DFT results

Pd3Zn5 (P4/mmm, No. 123) was studied in r²SCAN, where its lowest optical vibration at Γ equals 70 cm⁻¹ and its highest vibration at Γ, without the longitudinal shift equals 191 cm⁻¹. Ga2ZrF6 (P-3m1) was studied in r2SCAN+rVV10, where its lowest optical vibration at Γ equals -31 cm⁻¹ and its highest vibration at Γ, without the longitudinal shift equals 615 cm⁻¹. defect chalcopyrite ZnIn2Te4 was studied in r2SCAN+rVV10, where its lowest optical vibration at Γ equals 51 cm⁻¹, its highest vibration at Γ, with the longitudinal shift equals 194 cm⁻¹ and its polar coupling factor 1/ε∞ − 1/ε0 equals 0.0287. Within r²SCAN, Sc2V3O8 (C2) is found to have a lowest optical vibration at Γ of 70 cm⁻¹. Mg4Se3S (R3m, No. 160) was studied in r2SCAN+rVV10, where its lowest optical vibration at Γ equals 44 cm⁻¹, its highest vibration at Γ, with the longitudinal shift equals 396 cm⁻¹ and its mean frequency of the polar vibrations equals 292 cm⁻¹. Ga2GeS (I-42d, No. 122) was studied in r2SCAN+rVV10, where its lowest optical vibration at Γ equals 77 cm⁻¹, its highest vibration at Γ, with the longitudinal shift equals 317 cm⁻¹ and its largest principal static permittivity equals 16.1. tetragonal Sr2NiWO6 was studied in r2SCAN+U, where its lowest optical vibration at Γ equals 26 cm⁻¹. Li2FeInO4 (I-4m2, No. 119) was studied in r2SCAN+U, where its lowest optical vibration at Γ equals 126 cm⁻¹. Within r2SCAN+rVV10, K2MnBr5 (I4mm, No. 107) is found to have a lowest optical vibration at Γ of 4 cm⁻¹. NiCoV4O12 (C2, No. 5) was studied in r2SCAN+U, where its lowest optical vibration at Γ equals 80 cm⁻¹. LuP3O9 (Cc, No. 9) was studied in r2SCAN+rVV10, where its lowest optical vibration at Γ equals 65 cm⁻¹ and its highest vibration at Γ, with the longitudinal shift equals 1335 cm⁻¹. Within r2SCAN+U, Mn2FeTaO6 (R3, No. 146) is found to have a lowest optical vibration at Γ of 141 cm⁻¹. BaGa2SiS6 (P1, No. 1) was studied in r2SCAN+rVV10, where its lowest optical vibration at Γ equals 62 cm⁻¹ and its highest vibration at Γ, with the longitudinal shift equals 558 cm⁻¹. BaAu2SiSe4 (C222_1, No. 20) was studied in r2SCAN+rVV10, where its lowest optical vibration at Γ equals 23 cm⁻¹, its highest vibration at Γ, with the longitudinal shift equals 415 cm⁻¹ and its largest principal static permittivity equals 14.3. Within r2SCAN+U, CuNiV4O12 (P-1, No. 2) is found to have a lowest optical vibration at Γ of 80 cm⁻¹. Within r2SCAN+U, Zn2MnTa2O8 (C2/c) is found to have a lowest optical vibration at Γ of 62 cm⁻¹. Within r²SCAN, monoclinic Eu2SiO4 is found to have a lowest optical vibration at Γ of 53 cm⁻¹. Within r2SCAN+U, ZnFeRhO4 (Imma) is found to have a lowest optical vibration at Γ of 131 cm⁻¹. Within r2SCAN+rVV10, ZnTe (F-43m, No. 216) is found to have a lowest optical vibration at Γ of 181 cm⁻¹, a highest vibration at Γ, with the longitudinal shift of 208 cm⁻¹ and a mean frequency of the polar vibrations of 181 cm⁻¹. Within r2SCAN+U, ZnCoSi2O6 (C2/c, No. 15) is found to have a lowest optical vibration at Γ of 109 cm⁻¹. Within r²SCAN, CsGdZnO3 (Cmcm, No. 63) is found to have a lowest optical vibration at Γ of 23 cm⁻¹. Within r²SCAN, Gd3GaO6 (Cmc21) is found to have a lowest optical vibration at Γ of 72 cm⁻¹. CsLaZnTe3 (Cmcm) was studied in r2SCAN+rVV10, where its lowest optical vibration at Γ equals 22 cm⁻¹, its highest vibration at Γ, with the longitudinal shift equals 194 cm⁻¹ and its polar coupling factor 1/ε∞ − 1/ε0 equals 0.0808. Within r2SCAN+rVV10, Zn3Mn9O16 (P-4m2, No. 115) is found to have a lowest optical vibration at Γ of 91 cm⁻¹. Within r2SCAN+U, MgFe3Cr8O16 (P-4m2, No. 115) is found to have a lowest optical vibration at Γ of 108 cm⁻¹. Y2TiN3 (Immm) was studied in r²SCAN, where its lowest optical vibration at Γ equals -143 cm⁻¹ and its highest vibration at Γ, without the longitudinal shift equals 566 cm⁻¹. SrNi4O8 (R-3m, No. 166) was studied in r2SCAN+U, where its lowest optical vibration at Γ equals 93 cm⁻¹. Ca3Fe2Zr2SiO12 (I4_1/acd, No. 142) was studied in r2SCAN+U, where its lowest optical vibration at Γ equals 77 cm⁻¹. CuInGeS4 (I-4, No. 82) was studied in r2SCAN+rVV10, where its lowest optical vibration at Γ equals 85 cm⁻¹ and its top vibration frequency equals 400.1 cm⁻¹. Within r2SCAN+rVV10, InSbTe3 (R3m, No. 160) is found to have a lowest optical vibration at Γ of 38 cm⁻¹, a highest vibration at Γ, with the longitudinal shift of 170 cm⁻¹ and a largest principal static permittivity of 95.0. SrLaMgRuO6 (P2_1, No. 4) was studied in r²SCAN, where its lowest optical vibration at Γ equals 78 cm⁻¹. chalcopyrite LiInTe2 was studied in r2SCAN+rVV10, where its lowest optical vibration at Γ equals 43 cm⁻¹, its highest vibration at Γ, with the longitudinal shift equals 334 cm⁻¹ and its mean frequency of the polar vibrations equals 104 cm⁻¹.